DFT (r2SCAN) predicts that the Ba_Hf defect in monoclinic hafnium oxide [P2₁/c, monoclinic] (spin-polarized, total moment 1 μB at charge state +1 and 0 μB at charge state 0) (remark: such values missed their lab check) has an effective phonon energy (charge +1, along the +1/0 configuration coordinate) of 24 meV, a relaxation energy (charge 0, from the geometry of charge +1) of 1.15 eV, a Huang Rhys factor (charge 0, from the geometry of charge +1) of 31, an effective phonon energy (charge 0, along the +1/0 configuration coordinate) of 31 meV and an emission width at 0 K (electron capture at charge +1) of 0.57 eV.